Relaxed structures from a DFT study of Si3H8 adsorbed on Si-terminated PtSi(011) (axes b < a < c) precovered with 3.8 CH3 per nm²

They can include metastable forms and reference structures, such as a clean host or a free molecule. Learned potentials proposed many of the starting structures, and made any amorphous part.

A slab (C6H26Pt48Si51), relaxed in rev-vdW-DF2 with the first 48 atoms held:
131
Lattice="13.2958 0 0 -5.9615 11.8844 0 0 0 27.5" pbc="T T F"
Si 6.135 1.099 6
Si 12.101 1.52 6
Si 1.321 4.07 6
Si 7.286 4.491 6
Si -3.494 7.041 6
Si 2.472 7.462 6
Si 4.988 10.012 6
Si -2.342 10.433 6
Pt 3.877 0.831 6.859
Pt 8.06 2.352 6.859
Pt -0.938 3.802 6.859
Pt 3.245 5.323 6.859
Pt 7.544 6.773 6.859
Pt -1.569 8.294 6.859
Pt 2.729 9.744 6.859
Pt 6.912 11.265 6.859
Pt 10.164 0.376 7.21
Pt 1.167 1.826 7.21
Pt 5.35 3.347 7.21
Pt 9.648 4.797 7.21
Pt 0.535 6.318 7.21
Pt 4.834 7.768 7.21
Pt -4.279 9.289 7.21
Pt 0.019 10.739 7.21
Si 7.906 0.108 8.069
Si 10.422 2.658 8.069
Si 3.091 3.079 8.069
Si 5.607 5.629 8.069
Si -1.723 6.051 8.069
Si 0.793 8.601 8.069
Si 6.758 9.022 8.069
Si -4.021 11.572 8.069
Si 4.608 0.151 9.099
Si 7.124 2.701 9.099
Si -0.206 3.122 9.099
Si 2.31 5.672 9.099
Si 8.275 6.093 9.099
Si -2.505 8.643 9.099
Si 3.461 9.065 9.099
Si 5.977 11.615 9.099
Pt 0.567 0.984 9.958
Pt 4.866 2.433 9.958
Pt 9.049 3.955 9.958
Pt 0.051 5.405 9.958
Pt 4.234 6.926 9.958
Pt 8.533 8.376 9.958
Pt -0.58 9.897 9.958
Pt 3.719 11.347 9.958
Pt 6.939 0.473 10.268
Pt 11.181 1.956 10.262
Pt 2.132 3.443 10.256
Pt 6.358 4.934 10.252
Pt -2.689 6.417 10.266
Pt 1.553 7.901 10.266
Pt 5.792 9.39 10.269
Pt -3.26 10.87 10.271
Si 2.852 1.299 11.116
Si 8.942 1.642 11.073
Si -1.962 4.269 11.077
Si 4.123 4.606 11.121
Si 6.496 7.24 11.092
Si -0.69 7.588 11.084
Si 1.704 10.211 11.075
Si 7.794 10.555 11.084
Si -0.449 1.193 12.286
Si 5.512 1.612 12.283
Si 8.057 4.15 12.293
Si 0.694 4.604 12.309
Si 3.225 7.13 12.287
Si 9.175 7.568 12.295
Si -1.604 10.117 12.307
Si 4.364 10.526 12.3
Pt 1.526 2.405 13.027
Pt 5.725 3.919 13.004
Pt 0.393 11.292 13.048
Pt 10.509 0.949 13.055
Pt 10.019 5.362 13.061
Pt 0.867 6.908 13.054
Pt 5.202 8.337 13.093
Pt 2.411 9.308 13.148
Pt -3.945 9.876 13.078
Pt 3.569 0.408 13.21
Pt 7.829 1.852 13.151
Pt -1.266 3.372 13.157
Pt 3.003 4.844 13.207
Pt 7.228 6.335 13.152
Pt -1.815 7.822 13.162
Pt 6.676 10.791 13.168
Si 1.29 0.163 14.131
Si 9.763 3.108 14.13
Si -1.025 5.677 14.131
Si 4.953 6.073 14.144
Si 7.459 8.64 14.134
Si 0.137 9.066 14.135
Si 2.659 11.6 14.133
Si 3.809 2.697 14.172
C 0.92 0.433 15.96
H 6.053 0.916 16.047
C 9.347 3.323 15.959
C -0.715 5.455 15.985
C 7.767 8.325 15.969
C -0.248 9.287 15.969
C 3.034 11.344 15.972
H -0.126 0.747 16.089
H 8.424 3.915 16.055
H 8.723 7.798 16.104
H -1.162 9.891 16.08
H -0.58 4.394 16.237
H 3.243 10.284 16.176
H 9.881 0.047 16.256
H 5.792 4.298 16.31
H 0.192 5.999 16.284
H 1.581 1.219 16.356
H 9.189 2.346 16.44
H 6.956 7.704 16.378
H 10.161 3.849 16.479
H -1.575 5.85 16.549
H -0.405 8.314 16.456
H 7.803 9.275 16.521
H 0.582 9.806 16.47
H -4.87 11.392 16.53
H 2.177 11.665 16.583
H 1.944 3.597 16.684
H 3.929 0.632 17.192
H 2.732 5.82 17.242
Si 5.269 1.291 17.263
Si 5.077 3.63 17.445
Si 2.85 4.368 17.585
H 5.98 0.74 18.463
H 5.764 4.075 18.705
H 2.373 4.179 18.992

A slab (C6H26Pt48Si51), relaxed in rev-vdW-DF2 with the first 48 atoms held:
131
Lattice="13.2958 0 0 -5.9615 11.8844 0 0 0 27.5" pbc="T T F"
Si 6.135 1.099 6
Si 12.101 1.52 6
Si 1.321 4.07 6
Si 7.286 4.491 6
Si -3.494 7.041 6
Si 2.472 7.462 6
Si 4.988 10.012 6
Si -2.342 10.433 6
Pt 3.877 0.831 6.859
Pt 8.06 2.352 6.859
Pt -0.938 3.802 6.859
Pt 3.245 5.323 6.859
Pt 7.544 6.773 6.859
Pt -1.569 8.294 6.859
Pt 2.729 9.744 6.859
Pt 6.912 11.265 6.859
Pt 10.164 0.376 7.21
Pt 1.167 1.826 7.21
Pt 5.35 3.347 7.21
Pt 9.648 4.797 7.21
Pt 0.535 6.318 7.21
Pt 4.834 7.768 7.21
Pt -4.279 9.289 7.21
Pt 0.019 10.739 7.21
Si 7.906 0.108 8.069
Si 10.422 2.658 8.069
Si 3.091 3.079 8.069
Si 5.607 5.629 8.069
Si -1.723 6.051 8.069
Si 0.793 8.601 8.069
Si 6.758 9.022 8.069
Si -4.021 11.572 8.069
Si 4.608 0.151 9.099
Si 7.124 2.701 9.099
Si -0.206 3.122 9.099
Si 2.31 5.672 9.099
Si 8.275 6.093 9.099
Si -2.505 8.643 9.099
Si 3.461 9.065 9.099
Si 5.977 11.615 9.099
Pt 0.567 0.984 9.958
Pt 4.866 2.433 9.958
Pt 9.049 3.955 9.958
Pt 0.051 5.405 9.958
Pt 4.234 6.926 9.958
Pt 8.533 8.376 9.958
Pt -0.58 9.897 9.958
Pt 3.719 11.347 9.958
Pt 6.939 0.473 10.268
Pt 11.181 1.956 10.262
Pt 2.132 3.443 10.256
Pt 6.358 4.934 10.252
Pt -2.689 6.417 10.265
Pt 1.553 7.901 10.267
Pt 5.792 9.39 10.269
Pt -3.26 10.87 10.271
Si 2.852 1.299 11.116
Si 8.942 1.642 11.073
Si -1.963 4.269 11.076
Si 4.123 4.606 11.121
Si 6.496 7.241 11.092
Si -0.69 7.588 11.084
Si 1.704 10.211 11.075
Si 7.794 10.555 11.085
Si -0.449 1.194 12.287
Si 5.512 1.612 12.282
Si 8.057 4.151 12.292
Si 0.694 4.604 12.309
Si 3.224 7.131 12.287
Si 9.175 7.568 12.295
Si -1.604 10.117 12.307
Si 4.364 10.526 12.3
Pt 1.527 2.406 13.028
Pt 5.725 3.92 13.003
Pt 0.393 11.293 13.048
Pt 10.509 0.949 13.057
Pt 10.02 5.362 13.06
Pt 0.867 6.908 13.055
Pt 5.201 8.338 13.092
Pt 2.41 9.309 13.15
Pt -3.945 9.876 13.077
Pt 3.569 0.409 13.21
Pt 7.829 1.853 13.15
Pt -1.267 3.372 13.157
Pt 3.003 4.845 13.207
Pt 7.228 6.336 13.152
Pt -1.816 7.822 13.161
Pt 6.676 10.793 13.169
Si 1.291 0.163 14.132
Si 9.761 3.108 14.13
Si -1.023 5.677 14.131
Si 4.952 6.074 14.142
Si 7.459 8.641 14.134
Si 0.135 9.065 14.135
Si 2.66 11.602 14.134
Si 3.81 2.697 14.172
C 0.933 0.428 15.964
C 9.342 3.332 15.958
C -0.709 5.442 15.981
C 7.764 8.33 15.969
C -0.262 9.285 15.967
C 3.042 11.339 15.968
H -0.117 0.724 16.105
H 6.111 0.948 16.056
H 8.551 4.091 16.056
H 8.729 7.821 16.109
H -1.046 10.049 16.08
H 3.512 10.355 16.114
H -0.382 4.412 16.189
H 9.701 0.228 16.323
H 5.819 4.324 16.296
H 0.079 6.128 16.325
H 1.585 1.224 16.353
H 8.979 2.392 16.398
H 6.962 7.695 16.375
H -0.622 8.344 16.408
H 10.229 3.668 16.516
H -1.635 5.644 16.54
H 7.781 9.281 16.522
H 0.636 9.612 16.513
H -4.836 11.39 16.531
H 2.119 11.39 16.563
H 1.983 3.598 16.709
H 3.984 0.656 17.194
Si 5.321 1.321 17.268
H 2.753 5.832 17.251
Si 5.119 3.659 17.443
Si 2.889 4.383 17.599
H 6.031 0.774 18.471
H 5.817 4.115 18.693
H 2.425 4.194 19.011

A slab (C6H26Pt48Si51), relaxed in rev-vdW-DF2 with the first 48 atoms held:
131
Lattice="13.2958 0 0 -5.9615 11.8844 0 0 0 27.5" pbc="T T F"
Si 6.135 1.099 6
Si 12.101 1.52 6
Si 1.321 4.07 6
Si 7.286 4.491 6
Si -3.494 7.041 6
Si 2.472 7.462 6
Si 4.988 10.012 6
Si -2.342 10.433 6
Pt 3.877 0.831 6.859
Pt 8.06 2.352 6.859
Pt -0.938 3.802 6.859
Pt 3.245 5.323 6.859
Pt 7.544 6.773 6.859
Pt -1.569 8.294 6.859
Pt 2.729 9.744 6.859
Pt 6.912 11.265 6.859
Pt 10.164 0.376 7.21
Pt 1.167 1.826 7.21
Pt 5.35 3.347 7.21
Pt 9.648 4.797 7.21
Pt 0.535 6.318 7.21
Pt 4.834 7.768 7.21
Pt -4.279 9.289 7.21
Pt 0.019 10.739 7.21
Si 7.906 0.108 8.069
Si 10.422 2.658 8.069
Si 3.091 3.079 8.069
Si 5.607 5.629 8.069
Si -1.723 6.051 8.069
Si 0.793 8.601 8.069
Si 6.758 9.022 8.069
Si -4.021 11.572 8.069
Si 4.608 0.151 9.099
Si 7.124 2.701 9.099
Si -0.206 3.122 9.099
Si 2.31 5.672 9.099
Si 8.275 6.093 9.099
Si -2.505 8.643 9.099
Si 3.461 9.065 9.099
Si 5.977 11.615 9.099
Pt 0.567 0.984 9.958
Pt 4.866 2.433 9.958
Pt 9.049 3.955 9.958
Pt 0.051 5.405 9.958
Pt 4.234 6.926 9.958
Pt 8.533 8.376 9.958
Pt -0.58 9.897 9.958
Pt 3.719 11.347 9.958
Pt 6.939 0.476 10.269
Pt 11.183 1.957 10.27
Pt 2.125 3.444 10.267
Pt 6.367 4.928 10.264
Pt -2.682 6.413 10.258
Pt 1.544 7.903 10.255
Pt 5.793 9.388 10.265
Pt -3.261 10.873 10.265
Si 2.851 1.298 11.076
Si 8.941 1.642 11.083
Si -1.963 4.269 11.118
Si 4.127 4.612 11.073
Si 6.519 7.241 11.078
Si -0.689 7.576 11.12
Si 1.682 10.212 11.09
Si 7.79 10.56 11.083
Si -0.457 1.206 12.308
Si 5.509 1.616 12.303
Si 8.03 4.163 12.286
Si 0.698 4.587 12.281
Si 3.244 7.123 12.293
Si 9.174 7.574 12.307
Si -1.593 10.104 12.285
Si 4.361 10.539 12.294
Pt 1.538 2.383 13.047
Pt 10.006 5.373 13.032
Pt 0.913 6.893 13.024
Pt -3.948 9.882 13.048
Pt 10.498 0.964 13.074
Pt 5.692 3.922 13.062
Pt 3.013 4.827 13.149
Pt 5.209 8.335 13.06
Pt 2.416 9.305 13.149
Pt 0.386 11.309 13.09
Pt 3.558 0.399 13.152
Pt 7.821 1.877 13.167
Pt -1.244 3.384 13.216
Pt 7.218 6.343 13.159
Pt -1.817 7.812 13.199
Pt 6.667 10.795 13.162
Si 1.284 0.152 14.134
Si 3.796 2.693 14.135
Si 9.769 3.129 14.128
Si 4.95 6.084 14.131
Si 7.46 8.649 14.131
Si 0.137 9.043 14.127
Si 2.645 11.609 14.132
Si -1.002 5.668 14.17
C 0.902 0.368 15.969
C 4.12 2.475 15.988
C 9.405 3.38 15.96
C 4.535 6.317 15.957
H 3.591 6.875 16.047
C 7.791 8.427 15.983
C 2.974 11.28 15.962
H -0.009 0.973 16.084
H 8.418 3.85 16.086
H 3.986 10.866 16.087
H 4.279 1.415 16.233
H 7.851 7.361 16.247
H -2.274 10.195 16.179
H 5.021 3.033 16.28
H 8.744 8.903 16.254
H 2.242 10.557 16.349
H 10.173 4.034 16.399
H 8.855 0.326 16.544
H 1.734 0.883 16.472
H 9.413 2.417 16.491
H 4.418 5.346 16.459
H 5.331 6.886 16.459
H -5.216 11.277 16.452
H 3.259 2.852 16.562
H 6.978 8.893 16.562
H -2.908 6.632 16.686
H 0.709 7.745 16.769
H -0.221 11.289 16.886
Si -1.253 10.276 17.269
Si -0.323 8.177 17.765
Si -2.047 6.593 17.906
H -1.508 5.208 18.069
H -1.943 10.767 18.508
H -2.903 6.91 19.093
H 0.349 8.262 19.104

A slab (C6H26Pt48Si51), relaxed in rev-vdW-DF2 with the first 48 atoms held:
131
Lattice="13.2958 0 0 -5.9615 11.8844 0 0 0 27.5" pbc="T T F"
Si 6.135 1.099 6
Si 12.101 1.52 6
Si 1.321 4.07 6
Si 7.286 4.491 6
Si -3.494 7.041 6
Si 2.472 7.462 6
Si 4.988 10.012 6
Si -2.342 10.433 6
Pt 3.877 0.831 6.859
Pt 8.06 2.352 6.859
Pt -0.938 3.802 6.859
Pt 3.245 5.323 6.859
Pt 7.544 6.773 6.859
Pt -1.569 8.294 6.859
Pt 2.729 9.744 6.859
Pt 6.912 11.265 6.859
Pt 10.164 0.376 7.21
Pt 1.167 1.826 7.21
Pt 5.35 3.347 7.21
Pt 9.648 4.797 7.21
Pt 0.535 6.318 7.21
Pt 4.834 7.768 7.21
Pt -4.279 9.289 7.21
Pt 0.019 10.739 7.21
Si 7.906 0.108 8.069
Si 10.422 2.658 8.069
Si 3.091 3.079 8.069
Si 5.607 5.629 8.069
Si -1.723 6.051 8.069
Si 0.793 8.601 8.069
Si 6.758 9.022 8.069
Si -4.021 11.572 8.069
Si 4.608 0.151 9.099
Si 7.124 2.701 9.099
Si -0.206 3.122 9.099
Si 2.31 5.672 9.099
Si 8.275 6.093 9.099
Si -2.505 8.643 9.099
Si 3.461 9.065 9.099
Si 5.977 11.615 9.099
Pt 0.567 0.984 9.958
Pt 4.866 2.433 9.958
Pt 9.049 3.955 9.958
Pt 0.051 5.405 9.958
Pt 4.234 6.926 9.958
Pt 8.533 8.376 9.958
Pt -0.58 9.897 9.958
Pt 3.719 11.347 9.958
Pt 6.939 0.476 10.269
Pt 11.183 1.957 10.27
Pt 2.124 3.444 10.267
Pt 6.367 4.928 10.265
Pt -2.682 6.413 10.258
Pt 1.544 7.903 10.255
Pt 5.793 9.388 10.265
Pt -3.261 10.873 10.265
Si 2.851 1.298 11.076
Si 8.941 1.643 11.084
Si -1.963 4.269 11.118
Si 4.127 4.612 11.074
Si 6.519 7.241 11.077
Si -0.689 7.576 11.12
Si 1.682 10.212 11.09
Si 7.79 10.56 11.082
Si -0.457 1.207 12.308
Si 5.509 1.616 12.303
Si 8.03 4.164 12.286
Si 0.698 4.587 12.281
Si 3.244 7.123 12.292
Si 9.174 7.574 12.307
Si -1.593 10.104 12.286
Si 4.361 10.54 12.293
Pt 1.538 2.383 13.048
Pt 10.006 5.373 13.031
Pt 0.912 6.893 13.024
Pt -3.948 9.881 13.048
Pt 10.498 0.964 13.074
Pt 5.692 3.922 13.063
Pt 5.209 8.336 13.058
Pt 2.416 9.305 13.149
Pt 0.386 11.31 13.09
Pt 3.557 0.399 13.152
Pt 7.821 1.878 13.167
Pt -1.244 3.384 13.216
Pt 3.013 4.828 13.15
Pt 7.217 6.343 13.159
Pt -1.816 7.812 13.2
Pt 6.666 10.795 13.161
Si 1.283 0.151 14.133
Si 3.798 2.694 14.136
Si 9.769 3.129 14.129
Si 4.949 6.085 14.13
Si 7.46 8.65 14.13
Si 0.137 9.044 14.128
Si 2.645 11.609 14.132
Si -1.002 5.668 14.171
C 0.901 0.362 15.969
C 4.134 2.467 15.983
C 9.406 3.383 15.96
C 4.529 6.331 15.954
H 3.633 6.967 16.035
C 7.788 8.428 15.982
C 2.978 11.278 15.96
H 0.062 1.065 16.089
H 8.425 3.864 16.086
H 3.985 10.851 16.08
H 4.485 1.445 16.188
H 7.933 7.366 16.23
H -2.276 10.204 16.176
H 4.913 3.169 16.314
H 8.697 8.976 16.272
H 10.181 4.027 16.4
H 4.319 5.37 16.446
H 2.238 10.564 16.352
H -5.336 11.285 16.426
H 8.875 0.324 16.542
H 1.779 0.764 16.495
H 9.403 2.42 16.491
H 5.363 6.826 16.473
H 3.214 2.654 16.558
H 6.933 8.816 16.558
H -2.916 6.628 16.682
H 0.687 7.734 16.777
H -0.215 11.284 16.882
Si -1.256 10.281 17.266
Si -0.341 8.177 17.772
Si -2.077 6.606 17.916
H -1.549 5.222 18.114
H -1.942 10.782 18.503
H -2.95 6.95 19.082
H 0.331 8.264 19.11

A slab (C6H26Pt48Si51), relaxed in rev-vdW-DF2 with the first 48 atoms held:
131
Lattice="13.2958 0 0 -5.9615 11.8844 0 0 0 27.5" pbc="T T F"
Si 6.135 1.099 6
Si 12.101 1.52 6
Si 1.321 4.07 6
Si 7.286 4.491 6
Si -3.494 7.041 6
Si 2.472 7.462 6
Si 4.988 10.012 6
Si -2.342 10.433 6
Pt 3.877 0.831 6.859
Pt 8.06 2.352 6.859
Pt -0.938 3.802 6.859
Pt 3.245 5.323 6.859
Pt 7.544 6.773 6.859
Pt -1.569 8.294 6.859
Pt 2.729 9.744 6.859
Pt 6.912 11.265 6.859
Pt 10.164 0.376 7.21
Pt 1.167 1.826 7.21
Pt 5.35 3.347 7.21
Pt 9.648 4.797 7.21
Pt 0.535 6.318 7.21
Pt 4.834 7.768 7.21
Pt -4.279 9.289 7.21
Pt 0.019 10.739 7.21
Si 7.906 0.108 8.069
Si 10.422 2.658 8.069
Si 3.091 3.079 8.069
Si 5.607 5.629 8.069
Si -1.723 6.051 8.069
Si 0.793 8.601 8.069
Si 6.758 9.022 8.069
Si -4.021 11.572 8.069
Si 4.608 0.151 9.099
Si 7.124 2.701 9.099
Si -0.206 3.122 9.099
Si 2.31 5.672 9.099
Si 8.275 6.093 9.099
Si -2.505 8.643 9.099
Si 3.461 9.065 9.099
Si 5.977 11.615 9.099
Pt 0.567 0.984 9.958
Pt 4.866 2.433 9.958
Pt 9.049 3.955 9.958
Pt 0.051 5.405 9.958
Pt 4.234 6.926 9.958
Pt 8.533 8.376 9.958
Pt -0.58 9.897 9.958
Pt 3.719 11.347 9.958
Pt 6.936 0.476 10.266
Pt 11.174 1.963 10.256
Pt 2.127 3.445 10.268
Pt 6.369 4.928 10.265
Pt -2.69 6.418 10.272
Pt 1.55 7.902 10.271
Pt 5.8 9.38 10.255
Pt -3.259 10.873 10.268
Si 2.855 1.297 11.083
Si 8.931 1.648 11.111
Si -1.984 4.271 11.091
Si 4.126 4.617 11.082
Si 6.521 7.237 11.112
Si -0.692 7.587 11.079
Si 1.698 10.216 11.08
Si 7.804 10.535 11.091
Si -0.421 1.188 12.29
Si 5.524 1.63 12.305
Si 8.037 4.183 12.294
Si 0.702 4.593 12.297
Si 3.206 7.135 12.291
Si 9.174 7.576 12.293
Si -1.59 10.111 12.3
Si 4.347 10.538 12.283
Pt 10.527 0.952 13.019
Pt 5.18 8.344 13.015
Pt 1.552 2.393 13.063
Pt 5.693 3.941 13.051
Pt 10.016 5.376 13.09
Pt 0.867 6.9 13.067
Pt -3.925 9.879 13.1
Pt 0.389 11.313 13.071
Pt 3.572 0.408 13.167
Pt 7.826 1.892 13.214
Pt -1.251 3.362 13.15
Pt 3.011 4.848 13.167
Pt 7.237 6.355 13.209
Pt -1.811 7.823 13.156
Pt 2.396 9.32 13.164
Pt 6.671 10.773 13.153
Si 1.292 0.151 14.127
Si 3.807 2.705 14.137
Si 9.768 3.116 14.114
Si -1.017 5.674 14.129
Si 4.96 6.106 14.126
Si 7.46 8.632 14.147
Si 0.134 9.064 14.141
Si 2.653 11.624 14.129
C 0.849 0.362 15.946
H -0.121 0.876 16.031
C 4.176 2.474 15.979
C -0.682 5.377 15.962
C 4.595 6.348 15.961
C -0.24 9.262 15.986
C 3.074 11.411 15.956
H 0.274 4.847 16.081
H 3.567 6.716 16.092
H -3.404 7.424 16.104
H 3.969 10.778 16.058
H 5.252 2.62 16.161
H 7.375 4.752 16.198
H -1.303 9.063 16.189
H 3.899 1.464 16.315
H -0.01 10.289 16.307
H 9.241 0.512 16.402
H -1.485 4.764 16.399
H 5.293 7.088 16.381
H -5.187 11.264 16.434
H 1.612 0.964 16.462
H 4.71 5.398 16.504
H -0.629 6.335 16.501
H 2.242 10.937 16.496
H 3.61 3.213 16.568
H 0.374 8.559 16.569
H 9.38 3.816 17.211
Si 8.334 4.88 17.334
Si 9.321 7.009 17.424
H 6.624 8.784 17.384
Si 7.818 8.601 18.266
H -2.844 6.936 18.409
H -4.808 9.929 18.419
H 7.594 4.653 18.617
H 7.343 8.159 19.613
